r2SCAN+rVV10 predicts that glassy SiC1.111N0.667 (2.122 g/cc) (remark: a learned potential made the glass) has a hydrostatic pressure of -3.6 GPa.

r2SCAN+rVV10 predicts that amorphous As39Ge24Se37 (remark: a learned potential made the glass) has a density (d) of 4.607 g cm⁻³, a Young's modulus E of 24.685 GPa, an average coordination number of 2.874, a bond length (mean) of 2.444 Å and a formation energy E_f of -0.042 eV atom⁻¹.